Computed values

amorphous InGaZnO₄ with an O vacancy, quenched at a rate of 270 K/ps (simulation cell of 168 atoms, sample ID 1, Fermi level at the conduction band bottom, energies vs. ½O₂) was studied in r2SCAN (remark: a learned potential made the glass; not checked against measurements; corrected for the glass's own relaxation), where its E_f + E_m (lowest formation energy, long-range migration barrier), q = +2 equals 3.57 eV.